Calculated properties

Task: estimate the MACE-MPA-0 (machine-learned potential) result for SnAl2C [R-3m, rhombohedral].
Answer: shear modulus (Hill average) 29.08 GPa, Young's modulus (Hill average) 77.98 GPa, elastic constant C11 175.6 GPa, elastic constant C12 59.13 GPa, elastic constant C13 10.61 GPa and elastic constant C33 222.5 GPa